Calculated properties

formula & space group & functional & result \\
\hline
Zr₅TaSi₄ & P4/m & r2SCAN meta-GGA & percentage change in lattice constant a for a volume change of 1% 0.28; axial strain εc (%) at a volume strain of 1% 0.43 \\
Ti₂O₃ & P-1 & r2SCAN+U & percentage change in lattice constant a for a volume change of 1% 0.06; Δb/b (%) per 1% ΔV/V 0.27; axial strain εc (%) at a volume strain of 1% 0.47 \\
6H-ZnSe & - & r2SCAN meta-GGA & percentage change in lattice constant a for a volume change of 1% 0.34; axial strain εc (%) at a volume strain of 1% 0.32 \\
FeCo₂B & Pnma & r2SCAN meta-GGA & percentage change in lattice constant a for a volume change of 1% 0.40; Δb/b (%) per 1% ΔV/V 0.27; axial strain εc (%) at a volume strain of 1% 0.33 \\
RbBaTaS₄ & Pnma & r2SCAN+rVV10 & percentage change in lattice constant a for a volume change of 1% 0.25; Δb/b (%) per 1% ΔV/V 0.40; axial strain εc (%) at a volume strain of 1% 0.35 \\
Bi₂Nb₃S₆ & P6₃/mcm & r2SCAN meta-GGA & percentage change in lattice constant a for a volume change of 1% 0.32; axial strain εc (%) at a volume strain of 1% 0.36 \\
zircon-type LuVO₄ & I4₁/amd & r2SCAN meta-GGA & percentage change in lattice constant a for a volume change of 1% 0.38; axial strain εc (%) at a volume strain of 1% 0.23 \\
α-Co₂Si & - & r2SCAN meta-GGA & percentage change in lattice constant a for a volume change of 1% 0.44; Δb/b (%) per 1% ΔV/V 0.27; axial strain εc (%) at a volume strain of 1% 0.29 \\
Ca₃IrO₆ & R-3 & r2SCAN meta-GGA & percentage change in lattice constant a for a volume change of 1% 0.28; axial strain εc (%) at a volume strain of 1% 0.43 \\
Sc5Sb4Te & I4/m & r2SCAN+rVV10 & percentage change in lattice constant a for a volume change of 1% 0.33; axial strain εc (%) at a volume strain of 1% 0.33 \\
Ag2InGaTe4 & I-42m & r2SCAN+rVV10 & percentage change in lattice constant a for a volume change of 1% 0.35; axial strain εc (%) at a volume strain of 1% 0.31 \\
ZnSiAsP & I2₁2₁2₁ & r2SCAN meta-GGA & percentage change in lattice constant a for a volume change of 1% 0.34; Δb/b (%) per 1% ΔV/V 0.34; axial strain εc (%) at a volume strain of 1% 0.32 \\
beta-Cu₂V₂O₇ & - & r2SCAN meta-GGA & percentage change in lattice constant a for a volume change of 1% 0.72; Δb/b (%) per 1% ΔV/V 0.16; axial strain εc (%) at a volume strain of 1% 0.10 \\
Na₃Sr₃GaP₄ & P6₃mc & r2SCAN+rVV10 & percentage change in lattice constant a for a volume change of 1% 0.34; axial strain εc (%) at a volume strain of 1% 0.31 \\
Ba₂Ta₂O₇ & Cmcm & r2SCAN meta-GGA & percentage change in lattice constant a for a volume change of 1% 0.12; Δb/b (%) per 1% ΔV/V 0.70; axial strain εc (%) at a volume strain of 1% 0.18 \\
SrLaVO₄ & I4mm & r2SCAN+U & percentage change in lattice constant a for a volume change of 1% 0.34; axial strain εc (%) at a volume strain of 1% 0.33 \\